DFT-LDA predicts that Pt at the Au position (Pt_Au) in L12 Ag3Au (1 in every 8 substituted) has a DOS within ~0.4 eV of E_F of 0.257 states/eV per atom.